First-principles data

When a (100)-oriented surface of Ga5NAs4 (space group Imm2) (5.8 Å thick layer) is calculated with r²SCAN, the surface energy is 0.70 J/m². When a (11-20)-oriented surface of Al4Co2Rh (space group R-3m) (10.2 Å thick layer) is calculated with HSE (remark: doubtful: it includes the strain energy of another functional's geometry), the surface energy is 1.98 J/m². We ran r²SCAN on a (001)-oriented surface of SnSrRb2Te4 (space group I-42m) (19.9 Å thick layer) and found that its surface energy is 0.47 J/m². We ran HSE on the (010) surface of Pd5Sn (space group C2/m) (8.0 Å film) (remark: doubtful: it includes the strain energy of another functional's geometry) and found that its surface energy is 1.40 J/m².